First-principles data

monoclinic In2Ga2P2SbAs in Pm | r2SCAN+D3(BJ) (remark: doubtful: it includes the strain energy of another functional's geometry) | energy of formation: -0.34 eV per atom
trigonal Cs2SnF6 (cesium tin fluoride) in P-3m1 | LDA | calculated band gap: 5.14 eV
EuGe2-type CaSi2(11-20) surface in P-3m1, t_film = 3.9 Å | PBEsol | work function: 4.15 eV
GaAl5P3As3 in P3m1 | TPSS | calculated widest gap near the Fermi level: 1.409 eV | calculated gap between filled and empty levels: 1.409 eV
2H-NbS2 in P63/mmc, two-dimensional crystal, N = 2 layers | r2SCAN+D3(BJ) | work function: 6.25 eV
Sn2SiGe3 in P3m1, In substituting for Sn (site 2 of 2), 25% In | PBEsol | density of states within about 0.4 eV of the Fermi level: 0.179 states/eV per atom
orthorhombic ZrW6 intermetallic in Fmmm | GFN1-xTB (tight binding) | volume: 18.4 Å³ per atom
orthorhombic WReCo2P2 (tungsten rhenium cobalt phosphide) in Pmn21, (1 0 0) surface, t_film = 5.7 Å | PBE | work function: 4.85 eV
cubic AlGa3As4 (aluminum gallium arsenide) in Pm-3m | PBEsol | density: 6.010 g/cm³ | mean distance to the nearest neighbour: 2.645 Å | lattice constant a: 5.290 Å | mean distance from Al to its 6 nearest neighbours: 2.645 Å | mean distance from Ga to its 6 nearest neighbours: 2.645 Å
HfZrS3Te in Cm, sheet, 2 layers | r2SCAN+D3(BJ) | cleavage energy: 0.32 J/m²
orthorhombic InAlP2 (indium aluminum phosphide) in Pmc21 | rVV10 | volume: 23.6 Å³ per atom
rhombohedral Ta3Nb2C5 (tantalum niobium carbide) in R-3m, neutral tantalum vacancy (VTa) (site 1 of 2), 40-atom simulation cell | r2SCAN | density of states within about 0.4 eV of the Fermi level: 0.290 states/eV per atom